Computed values

compound, space group, system, method, result
Co₃Pt₂Pd₂Ni, No. 115, -, r2SCAN+rVV10, D(E) averaged from about 0.4 eV below to about 0.4 eV above E_F 0.869 states/eV per atom; spin polarization ratio near the Fermi energy -67.52 %; highest spin moment of any atom 2.222 μB
CsCu₄S₃, No. 123, "manganese-on-copper substitution, 1 out of 16", LDA, D(E) averaged from about 0.4 eV below to about 0.4 eV above E_F 0.434 states/eV per atom; spin polarization ratio near the Fermi energy 18.08 %; net spin magnetization integrated over the cell 3.895 μB; highest spin moment of any atom 3.808 μB
Ca₃Cu₂Al₇, No. 12, "palladium-on-copper substitution, 1 out of 6", PBEsol, D(E) averaged from about 0.4 eV below to about 0.4 eV above E_F 0.402 states/eV per atom
V₃CrMn, No. 15, "rhenium-on-manganese substitution, 1 out of 6", SOGGA, D(E) averaged from about 0.4 eV below to about 0.4 eV above E_F 0.807 states/eV per atom